silicon carbide (SiC) [F4̄3m, no. 216], Ge_Si at the C core of the 90° Shockley partial dislocation, Burgers vector 1/6⟨112⟩, line along ⟨110⟩, glide plane (111), core structure: glide set, with the double-period reconstruction, one defect per 12.3 Å of line
functional: DFT-r2SCAN
remark: this method missed its lab check in Si
binding energy to the dislocation (positive if they attract, Fermi level 0.52 eV above the valence band): 0.29 eV
binding energy to the dislocation (positive if they attract, Fermi level 1.72 eV above the valence band): 0.29 eV

silicon (Si) [Fd3̄m, no. 227], Cl_i at the undissociated 60° dislocation core, Burgers vector 1/2⟨110⟩, line along ⟨110⟩, glide plane (111), core structure: glide set, with a 5/7 ring and its core atoms paired along the line, one defect per 15.4 Å of line
functional: DFT-r2SCAN
remark: this method missed its lab check; the clean dislocation would itself be charged
binding energy to the dislocation (positive if they attract, charge +1): 2.47 eV

gallium arsenide (GaAs) [F4̄3m, no. 216], substitutional O on the As site at the Ga core of the vacancy Frank partial, b = 1/3⟨111⟩, line direction ⟨110⟩, stacking fault on (111), lowest-energy core structure found, one defect per 16.0 Å of dislocation line
functional: DFT-r2SCAN
remark: this method missed its lab check in Si; includes the potential of a charged line, which depends on the cell
binding energy to the dislocation (positive if they attract, charge +1): 0.94 eV
binding energy to the dislocation (positive if they attract, charge -1): 1.43 eV

indium phosphide (InP) [F4̄3m, no. 216], Cu_In at the In core of the 90° Shockley partial dislocation, Burgers vector 1/6⟨112⟩, line along ⟨110⟩, glide plane (111), core structure: glide set, with the double-period reconstruction, one defect per 16.7 Å of line
functional: HSE06 on r2SCAN geometries
remark: the same calculation in r2SCAN missed its lab check in Si
binding energy to the dislocation (positive if they attract, Fermi level 64% of the way up the gap, charge 0 at the core and -2 in the bulk): 1.37 eV
binding energy to the dislocation (positive if they attract, charge 0): 2.24 eV

gallium nitride (GaN) [P6₃mc, no. 186], substitutional Li on the Ga site at a pure-edge threading dislocation (b = a), Burgers vector 1/3⟨11-20⟩, line along [0001], glide plane (1-100), core structure: 5/7 ring, one defect per 10.4 Å of line
functional: HSE06 on r2SCAN geometries
remark: the same calculation in r2SCAN missed its lab check in Si
binding energy to the dislocation (positive if they attract, Fermi level 1.6 eV above the valence band): 3.07 eV
binding energy to the dislocation (positive if they attract, Fermi level 2.8 eV above the valence band): 0.98 eV

AlSb [F-43m], Sb vacancy at the Sb core of the 30° Shockley partial, Burgers vector 1/6⟨112⟩, line along ⟨110⟩, glide plane (111), core structure: glide set, with its core atoms paired along the line, one defect per 17.5 Å of line
functional: dielectric-dependent r2SCAN hybrid on r2SCAN geometries
remark: the same calculation in r2SCAN missed its lab check in Si; includes the potential of a charged line, which depends on the cell
binding energy to the dislocation (positive if they attract, charge -1): 1.87 eV

gallium antimonide (GaSb) [F4̄3m, no. 216], Te_Sb at the Ga core of the 30° Shockley partial dislocation, Burgers vector 1/6⟨112⟩, line along ⟨110⟩, glide plane (111), core structure: glide set, with its core atoms paired along the line, one defect per 17.3 Å of line
functional: dielectric-dependent r2SCAN hybrid on r2SCAN geometries
remark: the same calculation in r2SCAN missed its lab check in Si; includes the potential of a charged line, which depends on the cell; an electronic state is unsure
binding energy to the dislocation (positive if they attract, charge +1): 0.31 eV

aluminum arsenide (AlAs) [F4̄3m, no. 216], interstitial copper at the 30° Shockley partial with an arsenic core, Burgers vector 1/6⟨112⟩, line along ⟨110⟩, glide plane (111), core structure: glide set, with its core atoms paired along the line, one defect per 16.1 Å of line
functional: dielectric-dependent r2SCAN hybrid on r2SCAN geometries
remark: the same calculation in r2SCAN missed its lab check in Si; includes the potential of a charged line, which depends on the cell
binding energy to the dislocation (positive if they attract, Fermi level at mid-gap, charge -1 at the core and +1 in the bulk): 1.27 eV